Simulation summary

| Compound | Space group | System | Functional | Remark | Defect formation energy [eV] |
|---|---|---|---|---|---|
| triclinic Bi5SbS4Te5 | No. 1 | neutral Va(Bi) defect (site 2 of 5), 30-atom cell, μi = μi(pure element) | HSE06+D3(BJ) | doubtful: it includes the strain energy of another functional's geometry | 2.21 |
| rhombohedral Ca2SnBiO6 | No. 146 | neutral Ca(i) defect, 30-atom cell, μi = μi(pure element) | hybrid DFT (HSE06) | doubtful: it includes the strain energy of another functional's geometry | -3.24 |
| tetragonal Fr2NbSeBr5 | No. 107 | neutral He(i) defect, 36-atom cell, μi = μi(pure element) | PET-MAD-S 1.6 (machine-learned potential) | - | 0.04 |
| trigonal Ru2RhAl3 | No. 164 | neutral Va(Ru) defect, 36-atom cell, μi = μi(pure element) | hybrid DFT (HSE06) | doubtful: it includes the strain energy of another functional's geometry | 1.78 |
| Pt3Cu8 | C2/m | neutral C interstitial, 33-atom cell, Pt-rich | DFT (r2SCAN) | - | 2.45 |
| monoclinic CdZnSe2 | No. 5 | neutral Va(Zn) defect (site 1 of 3), 36-atom cell, μi = μi(pure element) | AM05 | doubtful: it includes the strain energy of another functional's geometry | 3.22 |
| orthorhombic LaIrZn | No. 62 | neutral Va(La) defect, 24-atom cell, μi = μi(pure element) | rev-vdW-DF2 | doubtful: it includes the strain energy of another functional's geometry | 3.91 |
| Mg14MnBi | P-6m2 | neutral Mn interstitial, 32-atom cell, from the pure elements | hybrid DFT (HSE06) | doubtful: it includes the strain energy of another functional's geometry | 2.74 |
| hexagonal Ti4GeC2P | No. 187 | neutral Va(C) defect, 32-atom cell, μi = μi(pure element) | SevenNet-0 (machine-learned potential) | - | 2.58 |
| rhombohedral La2Ru3Co | No. 166 | neutral Ru(La) defect, 24-atom cell, μi = μi(pure element) | DFT (r2SCAN) | doubtful: it includes the strain energy of another functional's geometry | 2.54 |
| rhombohedral Y8Ge3PS4 | No. 166 | neutral Va(S) defect (site 1 of 2), 32-atom cell, μi = μi(pure element) | r²SCAN+SOC | - | 5.17 |
| tetragonal ZnGa2SnN4 | No. 82 | neutral Sn(Ga) defect (site 1 of 2), 40-atom cell, μi = μi(pure element) | N12 | doubtful: it includes the strain energy of another functional's geometry | 2.13 |
| tetragonal AgCuHgGeTe4 | No. 82 | neutral Va(Ag) defect, 32-atom cell, μi = μi(pure element) | DFT (LDA) | doubtful: it includes the strain energy of another functional's geometry | 0.81 |
| orthorhombic In3GaAl3As7 | No. 44 | neutral Va(As) defect (site 3 of 7), 28-atom cell, μi = μi(pure element) | PET-OMAD-S (machine-learned potential) | - | 2.56 |
| HfPt6Cu | P4/mmm | neutral Pt-on-Cu antisite, 32-atom cell, from the pure elements | DFT (r2SCAN) | - | 0.64 |
| cubic NiAlSn | No. 216 | neutral Va(Ni) defect, 24-atom cell, μi = μi(pure element) | DFT (r2SCAN) | - | 1.63 |
| TaP | I41md | neutral Ta interstitial, 36-atom cell, Ta-rich | r²SCAN-L | doubtful: it includes the strain energy of another functional's geometry | 7.19 |
| tetragonal Mg14InBi | No. 123 | neutral Va(Mg) defect (site 5 of 5), 32-atom cell, μi = μi(pure element) | PET-OMAD-S (machine-learned potential) | - | 0.66 |
| orthorhombic PtGeTe | No. 29 | neutral Te(Ge) defect, 24-atom cell, μi = μi(pure element) | AM05 | doubtful: it includes the strain energy of another functional's geometry | 1.15 |
| orthorhombic Tl2Cu2GeTe4 | No. 42 | neutral Va(Te) defect (site 2 of 2), 36-atom cell, μi = μi(pure element) | DFT (r2SCAN) | - | 1.40 |
| tetragonal Ti2Ta2Co | No. 139 | neutral Ta(Co) defect, 25-atom cell, μi = μi(pure element) | DFT (PBEsol) | - | 1.03 |
| orthorhombic HfMoSi | No. 62 | neutral C(i) defect, 24-atom cell, μi = μi(pure element) | PET-OMat-S (machine-learned potential) | - | 1.07 |
| trigonal Hf6CN | No. 163 | neutral H(i) defect, 32-atom cell, μi = μi(pure element) | vdW-DF3-opt2 | doubtful: it includes the strain energy of another functional's geometry | -0.77 |
| rhombohedral Ta2PtAl3 | No. 166 | neutral Pt(Al) defect, 24-atom cell, μi = μi(pure element) | DFT (r2SCAN) | - | 0.04 |